Relaxed structures from a DFT study of the gas-phase reaction Hf(CH3O)(MeCp)2(CH3) + cyclo[OSiH2OSiH2] → Hf(OSiH2OSiH2(cyclo[C(CH3)CHCHCHCH]))(CH3O)(MeCp)(CH3); second reactant: a molecular model of a siloxane ring of two Si, surface modeled: silica

They can include metastable forms and fragments. Learned potentials proposed many of the starting structures.

A free molecule (14 C, 24 H, 1 Hf, 3 O and 2 Si atoms, singlet), relaxed in ωB97X-D3(BJ):
44
pbc="F F F"
Hf -0.964 0.464 -1.601
C -2.739 0.508 -2.958
H -3.141 -0.519 -3.04
H -3.554 1.149 -2.578
H -2.503 0.849 -3.981
C 0.916 -3.169 2.823
H 1.545 -3.985 2.436
H -0.132 -3.391 2.567
H 1 -3.163 3.921
C 1.35 -1.827 2.229
Si 0.276 -0.425 2.945
H 0.716 0.861 2.359
H 0.442 -0.412 4.42
O -1.314 -0.682 2.663
Si -2.402 -0.767 1.44
H -3.586 0.03 1.845
H -2.772 -2.196 1.273
O -1.782 -0.195 0.065
C 1.23 -1.622 0.758
H 0.373 -1.943 0.163
C 2.323 -0.942 0.311
H 2.488 -0.599 -0.712
C 3.236 -0.73 1.424
H 4.189 -0.2 1.36
C 2.705 -1.291 2.546
H 3.149 -1.305 3.544
C -1.487 3.004 0.768
H -1.185 2.329 1.581
H -1.305 4.038 1.105
H -2.569 2.886 0.611
C -0.715 2.713 -0.49
C -1.138 2.969 -1.819
H -2.096 3.4 -2.109
C -0.108 2.559 -2.709
H -0.146 2.614 -3.798
C 0.954 2.041 -1.936
H 1.886 1.624 -2.319
C 0.576 2.12 -0.567
H 1.167 1.778 0.282
C 1.055 -1.739 -2.984
H 1.898 -1.112 -3.328
H 1.452 -2.494 -2.282
H 0.639 -2.265 -3.861
O 0.072 -0.964 -2.369
